Computed values

When the $\mathrm{Sb_{Te}}$ defect in HfZrSe$_{2}$Te$_{2}$ in P2/m (12.5% Sb-doped) is calculated with PBE+D3(BJ), the a-axis lattice constant is 6.389 Å, the b lattice parameter is 3.726 Å, the lattice constant c is 6.597 Å, the mean dopant-site bond length (CN = 3) is 2.899 Å and the ΔV$_{atom}$/V$_{atom}$ is -1.177 %. When the $\mathrm{Cl_{S}}$ defect (site 2 of 4) in CdS in P6$_{3}$mc (sublattice concentration 1/24) is calculated with DFT (PBE), the a-axis lattice constant is 4.210 Å, the lattice constant c is 27.50 Å, the mean dopant-site bond length (CN = 4) is 2.818 Å and the ΔV$_{atom}$/V$_{atom}$ is 1.354 %. We ran r2SCAN meta-GGA on CdHgSeTe in P3m1 and found that its a-axis lattice constant is 4.505 Å, its lattice constant c is 7.362 Å, its density ρ is 6.668 g/cm³, its mean nearest-neighbor separation is 2.710 Å and its minimum nearest-neighbour distance is 2.654 Å. When NiZnAl4 in I422 is calculated with DFT (PBEsol), the a-axis lattice constant is 6.048 Å, the lattice constant c is 4.786 Å, the density ρ is 4.401 g/cm³, the mean nearest-neighbor separation is 2.514 Å and the average bond length from Ni to its 10 closest atoms is 2.538 Å. We ran DFT (PBEsol) on NbTiO$_{4}$ in Cmmm and found that its a-axis lattice constant is 6.621 Å, its b lattice parameter is 6.757 Å, its lattice constant c is 2.955 Å, its density ρ is 5.145 g/cm³, its mean nearest-neighbor separation is 1.982 Å and its average bond length from Nb to its 6 closest atoms is 2.021 Å. When GaGe$_{8}$Si$_{3}$ in P1 (middle impurity pair) is calculated with DFT (PBE), the a-axis lattice constant is 8.010 Å, the b lattice parameter is 8.026 Å, the lattice constant c is 10.72 Å and the shortest Ga–Ga distance is 3.896 Å. When cuprite-type Ag$_{2}$O in Pn$\bar{3}$m is calculated with DFT-LDA, the a-axis lattice constant is 4.639 Å. Experimentally, it has a = 4.74 Å (C3 (cuprite type), diffraction). We ran DFT (PBEsol) on Ge substituting for Sb in zinc-blende GaSb in F-43m (1 in 16) and found that its a-axis lattice constant is 6.083 Å, its mean dopant-site bond length (CN = 4) is 2.459 Å and its ΔV$_{atom}$/V$_{atom}$ is -1.405 %. When Ta$_{2}$WMo$_{2}$ in C2/m is calculated with DFT (PBEsol), the a-axis lattice constant is 13.08 Å, the b lattice parameter is 4.496 Å, the lattice constant c is 2.784 Å, the density ρ is 15.11 g/cm³, the mean nearest-neighbor separation is 2.733 Å and the conventional-cell β is 98.12 °. When As substituting for S (next to 3 V) in MoVS4 in P-6m2 (25% As) is calculated with PBE+D3(BJ), the a-axis lattice constant is 3.083 Å, the lattice constant c is 12.45 Å, the mean dopant-site bond length (CN = 3) is 2.651 Å and the ΔV$_{atom}$/V$_{atom}$ is 1.378 %. When the $\mathrm{N_{O}}$ defect (site 2 of 3) in BaSrRu$_{2}$O$_{6}$ in Imm2 (16.7% N-doped) is calculated with DFT (PBE), the a-axis lattice constant is 5.779 Å, the b lattice parameter is 7.643 Å, the lattice constant c is 5.804 Å, the mean dopant-site bond length (CN = 2) is 1.806 Å and the ΔV$_{atom}$/V$_{atom}$ is -0.747 %. When the $\mathrm{Ta_{Zr}}$ defect in ZrTiSi$_{4}$ in P2$_{1}$/m (sublattice concentration 1/4) is calculated with DFT (PBE), the a-axis lattice constant is 7.200 Å, the b lattice parameter is 3.624 Å, the lattice constant c is 7.281 Å, the mean dopant-site bond length (CN = 10) is 2.755 Å and the ΔV$_{atom}$/V$_{atom}$ is -1.706 %. We ran DFT (PBE) on the $\mathrm{Hf_{Ti}}$ defect in TiWCo$_{6}$ in P4/mmm (sublattice concentration 1/4) and found that its a-axis lattice constant is 5.080 Å, its lattice constant c is 3.601 Å, its mean dopant-site bond length (CN = 12) is 2.595 Å and its ΔV$_{atom}$/V$_{atom}$ is 1.276 %. We ran DFT (PBE) on ScInN2 in P4/mmm and found that its a-axis lattice constant is 3.249 Å and its lattice constant c is 4.653 Å. We ran DFT (PBEsol) on HfTiN2 in P-6m2 and found that its a-axis lattice constant is 3.028 Å and its lattice constant c is 5.221 Å. We ran DFT (PBEsol) on AgCu$_{2}$AuSn$_{2}$ in I4mm and found that its a-axis lattice constant is 4.109 Å, its lattice constant c is 12.61 Å, its density ρ is 10.45 g/cm³, its mean nearest-neighbor separation is 2.669 Å and its minimum nearest-neighbour distance is 2.627 Å.